Calculated properties

Ge₂Sn₂STe₃ (P4/mmm, tetragonal) / PET-OMAD-S (machine-learned potential) / enthalpy of formation: -0.18 eV atom⁻¹